DFT results

Al₄PAs₃ [No. 25]
functional: DFT-LDA
V/N: 21.8 Å3/atom

Sn₃In [No. 221]
functional: DFT (PBE)
remark: doubtful
near-Fermi-level density of states (DOS, window half-width ≈ 0.2 eV): 0.692 states/eV per atom
Fermi velocity averaged over the Fermi surface: 7.179 10⁵ m/s

Ru₂Si [No. 189], at 5 gigapascals
functional: DFT (PBEsol)
lattice parameter a: 6.000 angstrom
unit-cell edge length c: 3.755 angstrom
ρ: 9.796 g/cm^3
average nearest-neighbour interatomic distance: 2.343 angstrom
mean first-shell distance ⟨R⟩ for the Ru site: 2.613 angstrom
expt.: Ru2Si (Pnma) at ambient pressure: density = 9.749 g/cm³ (X-ray)

Al5P3As2 [I-4m2], -2.25% biaxial strain in the (110) plane, other dimensions held
functional: r2SCAN meta-GGA
elastic strain energy: 13.56 meV/atom
half-trace of the in-plane stress tensor (compression negative): -4.712 GPa

HfZr₃O₈ [No. 121], under biaxial strain of -3.6% in the (001) plane, other dimensions fixed
functional: SevenNet-0 (machine-learned potential)
elastic strain energy: 50.41 meV/atom
half-trace of the in-plane stress tensor (compression negative): -19.75 GPa

SnPb₂CGe₂ [No. 119]
functional: PET-OMAD-S (machine-learned potential)
ΔHf: 0.70 eV/atom

GaS, two-dimensional crystal
functional: r2SCAN meta-GGA
ionisation energy: 6.45 eV

PbZnSeTe [No. 160]
functional: DFT (PBE)
average electron effective mass: 0.45 mₑ

SnSiS₄ [No. 5]
functional: r2SCAN meta-GGA
remark: doubtful: it includes the strain energy of another functional's geometry
ΔHf: -0.49 eV/atom

SnSi₂O₆ [No. 21], uniaxial strain ε = +3% along [010]
functional: DFT (PBEsol)
V/N: 16.4 Å3/atom

NaBiRu₂O₆ [No. 99]
functional: DFT (PBE)
V/N: 12.6 Å3/atom

MgCd₂Te₃ [No. 156], (0001) plane strained biaxially by +1%
functional: DFT (PBEsol)
V/N: 34.3 Å3/atom